At the transition-state theory on rev-vdW-DF2//r²SCAN+rVV10 (no better than guessing on published processes) level, the initial uptake of bis(tert-butylimido)bis(dimethylamido)molybdenum after the inhibitor pyridine (100 Pa; a layer with a one-molecule gap in each cell wherever it stays) on bare Mo(110) versus amorphous Si3N4 with 4.3 NH2 and 4.3 NH per nm² (precursor at 10 Pa) (remark: this method missed its lab check on sticking probabilities; first steps on ideal surfaces, not a film's selectivity; one patch of a glass that a learned potential made; the limits are for a further step that takes 1 s or no time; the slab has a lower form; this approach missed its lab check on selectivity; uptake on Mo(110) is rough) shows a lower bound on log10 of the ratio of uptake rates, Mo(110) to Si<sub>3</sub>N<sub>4</sub>, at 150 °C of -22.6, a lower bound on log10 of the ratio of uptake rates, Mo(110) to Si<sub>3</sub>N<sub>4</sub>, at 250 °C of -18.5, a lower bound on log10 of the ratio of uptake rates, Mo(110) to Si<sub>3</sub>N<sub>4</sub>, at 350 °C of -16.4, an upper bound on log10 of the uptake-rate ratio, Mo(110) to Si<sub>3</sub>N<sub>4</sub>, at 150 °C of -18.6, an upper bound on log10 of the uptake-rate ratio, Mo(110) to Si<sub>3</sub>N<sub>4</sub>, at 250 °C of -15.2 and an upper bound on log10 of the uptake-rate ratio, Mo(110) to Si<sub>3</sub>N<sub>4</sub>, at 350 °C of -12.9.